{"formula": "AlN(0001) slab with three F adatoms per four first-layer Al atoms", "case": "surface Al atom (bonded to 3 N and F; 1.8 Å below the adsorbate-free surface's top heavy atom) beside reacted AlMe2Cl (split into C2H6Al (on Al and F) and Cl (on Al)), θ = 1.00 nm⁻²", "xc": "r2SCAN ΔSCF on r2SCAN+rVV10 geometries", "remark": "its lab check passed, but had no case like this; the slab has an unscreened polarization field; other products may be lower", "final-state term of ΔE_B(Al 2p3/2) relative to the substrate peak [eV]": 0.28}